We ran r²SCAN on FeAlB [Pmma] and found that its elastic shear modulus is 126 GPa, its elastic modulus (E) is 309 GPa and its universal anisotropy is 0.36.
When MnSbO4 [I41md] is calculated with r2SCAN+U, the elastic shear modulus is 83.7 GPa, the elastic modulus (E) is 221 GPa, the Poisson's ratio is 0.32, the B is 201 GPa and the universal anisotropy is 1.7.
When LaCuBi2 [P4/nmm] is calculated with r2SCAN+rVV10, the elastic shear modulus is 23.4 GPa, the elastic modulus (E) is 62.6 GPa and the universal anisotropy is 1.4.
We ran r2SCAN+U on ZnMnAsO6 [P-31c] and found that its elastic shear modulus is 52.0 GPa and its universal anisotropy is 2.5.